Computed values

1. Co4IrTi [F-43m], under uniaxial strain of +2.4% in the [001] direction, other dimensions fixed: DFT (r2SCAN) (remark: doubtful) density of states within about 0.2 eV of the Fermi energy 0.747 states/eV per atom, spin polarization ratio near the Fermi energy -28.91 %, maximum local spin moment 1.941 μ_B
2. Ta2PtTe6 [P-1]: vdW-DF density of states within about 0.2 eV of the Fermi energy 0.488 states/eV per atom
3. CoTaTi [Fmmm]: DFT (r2SCAN) density of states within about 0.2 eV of the Fermi energy 1.063 states/eV per atom
4. Ti3Ag3Pd2 [R-3m]: PBEsol+SOC density of states within about 0.2 eV of the Fermi energy 1.184 states/eV per atom, maximum local spin moment 0.167 μ_B, maximum absolute site-resolved orbital moment m_orb 0.004 μ_B
5. InCu7 [Fm-3m]: DFT (LDA) density of states within about 0.2 eV of the Fermi energy 0.238 states/eV per atom
6. Pt6GeSi2 [Fmmm], (001) biaxial strain, ε = -0.8%: rSCAN density of states within about 0.2 eV of the Fermi energy 0.254 states/eV per atom
7. Pb4Ni3Pt2 [P3m1], (0001) biaxial strain, ε = -0.75%: DFT (r2SCAN) density of states within about 0.2 eV of the Fermi energy 0.501 states/eV per atom, E(ε) − E(0) 1.367 meV atom⁻¹, mean in-plane normal stress in the tension-positive convention -1.591 GPa
8. Ag2YbLiSb2 [P-3m1], (0001)-plane biaxial strain: +3%, cell clamped out of plane: DFT (PBEsol) (remark: doubtful: the average over energy may be far from the value at the Fermi level itself, and can even change the other way) density of states within about 0.2 eV of the Fermi energy 1.190 states/eV per atom
9. InSe [I4/mmm]: AM05 density of states within about 0.2 eV of the Fermi energy 0.143 states/eV per atom
10. Ni2RhFe7 [P3m1]: DFT (r2SCAN) density of states within about 0.2 eV of the Fermi energy 1.018 states/eV per atom, spin polarization ratio near the Fermi energy -60.09 %, maximum local spin moment 2.781 μ_B
11. Al3AuIn3Ge2 [P-62m]: WC (remark: doubtful) density of states within about 0.2 eV of the Fermi energy 0.370 states/eV per atom
12. Au3Sr4Sb [I4/mmm]: mTASK density of states within about 0.2 eV of the Fermi energy 0.466 states/eV per atom
13. Pt3Mo [P63/mmc], at the lattice parameters of MoNi3: hybrid DFT (HSE06) density of states within about 0.2 eV of the Fermi energy 0.422 states/eV per atom
14. TiAlBr6 [R-3]: DFT (PBEsol) density of states within about 0.2 eV of the Fermi energy 0.555 states/eV per atom, spin polarization ratio near the Fermi energy 99.73 %, G_VRH 25.02 GPa, Hill Young's modulus E_H 59.79 GPa, C11 57.35 GPa, C12 9.67 GPa
15. Sn2SSe3 [P3m1]: rev-vdW-DF2 density of states within about 0.2 eV of the Fermi energy 0.466 states/eV per atom
16. Mn2LaBaS5 [P4/mmm], (001) biaxial strain, ε = -1.5%: DFT (PBEsol) density of states within about 0.2 eV of the Fermi energy 0.413 states/eV per atom, spin polarization ratio near the Fermi energy -13.26 %, maximum local spin moment 3.600 μ_B, magneto-crystalline anisotropy energy per atom (positive values indicate an easy axis) 0.014 meV atom⁻¹, volumetric magnetocrystalline anisotropy K_mc (positive for easy axis, negative for easy plane) 0.108 MJ/m³, local orbital moment on the most magnetic species 0.005 μ_B